Calculated properties

r2SCAN+U run on PbIn2UBr8 (space group P-1) finished: nearest neighbours (U–Br) = 2.73 Å, nearest neighbours (Pb–Br) = 2.98 Å, nearest neighbours (In–Br) = 3.02 Å
DFT (r2SCAN) run on V2Co3Ir3 (space group Pmmm) finished: largest spin moment within a sphere = 1.54 μB